First-principles data

With DFT (PBEsol), we obtain for PtPd3Ni2Si3 [Amm2] (+1.5% biaxial strain in the (001) plane, other dimensions held) a density of states within about 0.2 eV of the Fermi level of 0.250 states/eV per atom, an energy relative to the unstrained cell of 7.134 meV/atom and a mean in-plane stress, positive in tension of 6.176 GPa. With DFT (PBEsol), we obtain for CoGa5Lu [P4/mmm, #123] (+0.8% strain applied along the [110] axis) a density of states within about 0.2 eV of the Fermi level of 0.276 states/eV per atom, an energy relative to the unstrained cell of 0.361 meV/atom and a uniaxial stress, positive in tension of 1.026 GPa. Calculations on BaNiPb2 [Cmcm, #63] with DFT (PBEsol) yield a density of states within about 0.2 eV of the Fermi level of 0.683 states/eV per atom, a shear modulus (Hill average) of 23.25 GPa, a Young's modulus (Hill average) of 60.79 GPa, a Poisson's ratio (Hill average) of 0.307, a longitudinal speed of sound in a polycrystal of 3.004 km/s and a transverse speed of sound in a polycrystal of 1.584 km/s. Calculations on AlAu2Ca2Ga3 [Cm, #8] with MS-B86bl yield a density of states within about 0.2 eV of the Fermi level of 0.293 states/eV per atom. With OFR2, we obtain for FeNbTi3 [C2/m, #12] (pressure: 6 GPa) a density of states within about 0.2 eV of the Fermi level of 0.983 states/eV per atom. Calculations on AgMoZr2 [P4/mmm, #123] with DFT (PBEsol) yield a density of states within about 0.2 eV of the Fermi level of 0.846 states/eV per atom and a mean Fermi velocity of 3.791 10⁵ m/s. Calculations on PtPdHgIn [Pmmm] with rSCAN yield a density of states within about 0.2 eV of the Fermi level of 0.412 states/eV per atom and a mean Fermi velocity of 7.224 10⁵ m/s. Calculations on Ag4PtSr [P-6m2, #187] with TM yield a density of states within about 0.2 eV of the Fermi level of 0.307 states/eV per atom. With DFT (r2SCAN), we obtain for GaInTa4 [C2/m, #12] a density of states within about 0.2 eV of the Fermi level of 0.786 states/eV per atom. With DFT (r2SCAN), we obtain for Hg2S2SeZn [I4mm, #107] a density of states within about 0.2 eV of the Fermi level of 0.290 states/eV per atom. With HISS, we obtain for Bi2SnZr6 [P-62m, #189] a density of states within about 0.2 eV of the Fermi level of 0.250 states/eV per atom. Calculations on Hg3Se2Sn2Te3 [Imm2, #44] with DFT (PBEsol) yield a density of states within about 0.2 eV of the Fermi level of 0.313 states/eV per atom. Calculations on Pt2B [Pnnm] (at 16 GPa) with DFT (PBEsol) yield a density of states within about 0.2 eV of the Fermi level of 0.243 states/eV per atom. Calculations on Ba5Mg [C2/m, #12] with HISS yield a density of states within about 0.2 eV of the Fermi level of 1.363 states/eV per atom, a shear modulus (Hill average) of 6.40 GPa, a Young's modulus (Hill average) of 15.48 GPa, a Poisson's ratio (Hill average) of 0.210, a longitudinal speed of sound in a polycrystal of 2.302 km/s and a transverse speed of sound in a polycrystal of 1.395 km/s. With AM05, we obtain for Al3Co2Fe3 [R3m, #160] (pressure: 3 GPa) a density of states within about 0.2 eV of the Fermi level of 0.717 states/eV per atom, a spin polarisation near the Fermi level of 33.06 % and a largest spin moment on one atom of 2.416 μB. Calculations on Co3Fe3MnPt [P4mm, #99] with hybrid DFT (HSE06) (remark: not the ground state) yield a density of states within about 0.2 eV of the Fermi level of 0.312 states/eV per atom, a spin polarisation near the Fermi level of -35.58 % and a largest spin moment on one atom of 4.127 μB. With DFT (LDA), we obtain for AlIr2Sc [Fm-3m, #225] (in the unit cell of ScIr2Cd) a density of states within about 0.2 eV of the Fermi level of 0.098 states/eV per atom, a shear modulus (Hill average) of 84.28 GPa, a Young's modulus (Hill average) of 211.6 GPa, an elastic constant C11 of 246.5 GPa, an elastic constant C12 of 92.86 GPa and an elastic constant C44 of 89.63 GPa. With AM05, we obtain for Ge4NiZr [P4/mmm, #123] (-2% equibiaxial strain in (001)) a density of states within about 0.2 eV of the Fermi level of 0.410 states/eV per atom. Calculations on Si3Se4 [C2/m] (on the lattice of Ge3Se4) with DFT (r2SCAN) yield a density of states within about 0.2 eV of the Fermi level of 0.297 states/eV per atom. Calculations on γ-titanium aluminide [P4/mmm, #123] (-1% strain applied along the [001] axis) with DFT (r2SCAN) yield a density of states within about 0.2 eV of the Fermi level of 0.794 states/eV per atom, a mean Fermi velocity of 4.078 10⁵ m/s, an energy relative to the unstrained cell of 0.725 meV/atom and a uniaxial stress, positive in tension of -1.482 GPa. Calculations on RuRhNiCo [Cmm2] with DFT (r2SCAN) yield a density of states within about 0.2 eV of the Fermi level of 1.200 states/eV per atom, a mean Fermi velocity of 3.098 10⁵ m/s, a spin polarisation near the Fermi level of -49.69 % and a largest spin moment on one atom of 2.229 μB. Calculations on Co2In2LaY3 [Cm, #8] (biaxially strained by +2% in the (001) plane, cell otherwise fixed) with DFT (r2SCAN) yield a density of states within about 0.2 eV of the Fermi level of 0.616 states/eV per atom, an energy relative to the unstrained cell of 7.870 meV/atom and a mean in-plane stress, positive in tension of 2.552 GPa. Calculations on Au2Pt3Ti [Cmmm, #65] with DFT (r2SCAN) yield a density of states within about 0.2 eV of the Fermi level of 0.456 states/eV per atom. Calculations on As2B2NSb [Imm2, #44] with DFT (r2SCAN) yield a density of states within about 0.2 eV of the Fermi level of 0.230 states/eV per atom.